1. In3Au2P5 in P4/mmm: MS1 volume 20.8 Å³/atom
2. HMnOI in #26, under biaxial strain of -3% in the (010) plane: r²SCAN volume 16.3 Å³/atom
3. aluminum scandium oxide Al₃ScO₆ in #148: r²SCAN volume 9.7 Å³/atom
4. BaSrYTaO₆ in #82: LDA calculated band gap 3.68 eV
5. Li5SbO5 in C2/m: r²SCAN electron effective mass 0.56 m_e
6. potassium oxide KO in #64, -0.75% strain applied along the [100] axis: PBEsol energy relative to the unstrained cell 0.229 meV/atom, uniaxial stress, positive in tension -0.413 GPa
7. hexagonal RhB: r²SCAN density of states within about 0.2 eV of the Fermi level 0.125 states/eV per atom
8. Cr-Fe-Pt compound CrFe₅Pt in #160: r²SCAN (remark: doubtful) volume 12.8 Å³/atom